Calculated properties

Q: What does HSE06 give for AlGa2N2P [Imm2] ((100) in-plane biaxial strain of +1.5%)?
A: The calculated bandgap is 0.80 eV.

Q: What does MN15 give for AsGaInP [Pmm2] (uniaxial [001] strain of -3.6%)?
A: The calculated bandgap is 2.48 eV.

Q: What does r2SCAN-L give for Ta3WN4 [P-6m2]?
A: The calculated bandgap is 0.00 eV.

Task: estimate the LDA result for Ga2S2Te [I41md] (+1.5% biaxial strain in the (110) plane).
Answer: calculated bandgap 1.82 eV

Task: estimate the HSE06 result for CdMgTe4Zn2 [R3m].
Answer: calculated bandgap 1.83 eV

Task: estimate the HISS result for Hf2Mg3Ni6Zr [Immm].
Answer: calculated bandgap 0.00 eV

Task: estimate the BEEF-vdW result for Sb2Se2Sn2Te3 [Cm].
Answer: calculated bandgap 0.00 eV

Q: What does AM05 give for IrNi2Sr2 [Immm]?
A: The calculated bandgap is 0.00 eV.